Simulation summary

Compound	Case	Functional	Hirshfeld charge on the Zr atom [e]	Least positive Hirshfeld charge on one methoxo ligand [e]	Most positive Hirshfeld charge on one methoxo ligand [e]	Hirshfeld charge on the dimethyl ether ligand [e]
gaseous Zr(OMe)4(OMe2)	name: (dimethyl ether)tetramethoxozirconium	ωB97X-D3(BJ)	0.77	-0.26	-0.22	0.20